Calculated properties

We ran GFN1-xTB (tight binding) on In2PAs in I-42d (+1.6% equibiaxial strain in (100)) and found that its energy relative to the unstrained cell is 2.581 meV/atom and its mean in-plane stress, positive in tension is 0.947 GPa. We ran DFT-PBE on AlBN2 in R3m (+2% biaxial strain in the (0001) plane, other dimensions held) and found that its computed band gap is 3.24 eV. We ran MACE-MPA-0+D3(BJ) (machine-learned potential) on Be3Cd2Zn2S7 in R3m and found that its lowest optical phonon at the zone centre (negative if imaginary) is 29.32 cm⁻¹. We ran DFT-PBEsol on InGaAsSb in Pm (-4.5% biaxial strain in the (010) plane, other dimensions held) and found that its computed band gap is 0.00 eV. Experiment gives AlPO4 (α-quartz type, P3121) a longitudinal speed of sound of 5.29 km/s (298 K, Hill average from single-crystal constants, ultrasonic pulse), a transverse speed of sound of 3.55 km/s (298 K, Hill average from single-crystal constants, ultrasonic pulse) and a Debye temperature of 492.5 K (298 K, from elastic constants, ultrasonic pulse). We ran DFT-PBE on cristobalite-type AlPO4 in I-4 and found that its elastic constant C33 is 62.64 GPa, its elastic constant C44 is 17.39 GPa, its longitudinal speed of sound in a polycrystal is 4.905 km/s, its transverse speed of sound in a polycrystal is 3.285 km/s and its elastic Debye temperature is 422.9 K. When WMo3Ni4 in P-6m2 is calculated with MACE-MPA-0 (machine-learned potential), the elastic constant C44 is 54.33 GPa, the Poisson's ratio (Hill average) is 0.425, the longitudinal speed of sound in a polycrystal is 5.478 km/s, the transverse speed of sound in a polycrystal is 1.979 km/s and the elastic Debye temperature is 282.2 K. We ran PBE+D4 on MgZn3O4 in I-42m and found that its mean electron mass is 0.21 m_e. We ran DFT-PBE on CsY2CAs in P4mm (-1% biaxial strain in the (001) plane) and found that its energy relative to the unstrained cell is 2.430 meV/atom and its mean in-plane stress, positive in tension is -0.973 GPa. Experiment gives SrF2 (Fm-3m) a = 5.8 Å (300 K) and a density of 4.24 g/cm³ (theoretical full density). We ran DFT-PBEsol on strontiofluorite (SrF2) and found that its lattice constant a is 5.758 Å, its density is 4.371 g/cm³, its mean distance to the nearest neighbour is 2.493 Å, its shortest distance from F to its first shell of neighbours is 2.493 Å and its longest distance from F to its first shell of neighbours is 2.493 Å. We ran DFT-PBE on CsSnClI2 in P4/mmm and found that its volume is 45.0 Å³/atom. When Li2PtC2 in P-3m1 (uniaxial [11-20] strain of +1%) is calculated with DFT-PBE, the density of states within about 0.2 eV of the Fermi level is 0.023 states/eV per atom, the energy relative to the unstrained cell is 0.082 meV/atom and the uniaxial stress, positive in tension is 0.268 GPa. We ran EAM (force field) on WMo3 in P2/m and found that its volume is 15.8 Å³/atom.